DFT results

compound; space group; case; theory; formation energy [eV/atom]; measured
ScS; #194; no spin; r2SCAN; -2.1; ScS (NaCl type, Fm-3m): formation enthalpy -413 kJ/mol (298 K)
AlGaZnSiN4; #82; -; HSE06; -0.9; -
chalcopyrite MgSiP2; -; -; r2SCANh; -0.5; -
CrFeBi2O6; #7; -; r2SCAN+U; -1.7; -
PtSbSe; #198; -; r2SCAN+rVV10; -0.5; -
NbAlO3; #31; -; r2SCAN; -2.9; -
Fe2Sn3Sb; Fmm2; -; r2SCAN; 0.2; -
Se8S; #1; -; r2SCAN; 0.0; -
HgSiSb2; #122; -; r2SCAN; 0.1; -
Cu5S2Cl3; #8; -; r2SCAN; -0.5; -
LaNb11WO29; Cm; -; r2SCAN; -2.8; -
GeAsP; #55; -; HSE06; -0.1; -